{"formula": "Si₀.₅Ge₀.₅(100)-(2×1) with one H per dimer atom plus 19.6 additional O per nm²", "case": "recoil ejection of SiO from the surface, kick along the outward normal to the group SiO as a whole with ligands that it shared with its neighbours, which has 2 Si-O, 1 Si-Ge and 1 O-Si bonds to the surface and whose Si lies 4.75 Å below the highest atom, 1.22 nm² cell at 0 K", "xc": "r2SCAN molecular dynamics", "remark": "not checked against measurements; may be off, as the trajectory didn't conserve energy well; it passes close to another atom; the threshold for a recoil of one of its atoms alone could be quite different", "threshold recoil energy [eV]": 15.9, "ratio of the threshold recoil energy to the frozen-atom removal energy": 1.32}